When AlGaIn2SSe3 in Pm, no. 6 is calculated with DFT-LDA, the hole effective mass (harmonic mean over directions) is 0.275 m₀.
When a sheet of Au2BrI in P42cm, no. 101 (4 layers) is calculated with rVV10, the hole effective mass (harmonic mean over directions) is 0.429 m₀.
When Sr2ZrSnO6 in P21/c is calculated with DFT (PBEsol) (remark: doubtful), the hole effective mass (harmonic mean over directions) is 2.496 m₀.
We ran DFT (PBEsol) on BeAg2SnTeS3 in P1 and found that its hole effective mass (harmonic mean over directions) is 0.222 m₀ and its BeAg2SnS4–BeAg2SnTe4 mixing energy (I-4 endmembers as reference) is 20.58 meV/atom.
When Cd2Ga8P8SSe in Pm, no. 6 is calculated with GAM, the hole effective mass (harmonic mean over directions) is 0.282 m₀.
When CaAg2S2 in P-3m1 is calculated with DFT-LDA, the hole effective mass (harmonic mean over directions) is 0.333 m₀, the G_VRH is 32.08 GPa, the E_Hill is 84.63 GPa, the C11 is 124.1 GPa and the C12 is 61.07 GPa.
We ran MS-B86bl on NO2SrTa in I4cm, no. 108 and found that its hole effective mass (harmonic mean over directions) is 0.542 m₀.
We ran rev-vdW-DF2 on a sheet of AlCdCl4 in P-1, no. 2 (1 layer) (remark: doubtful) and found that its hole effective mass (harmonic mean over directions) is 4.032 m₀.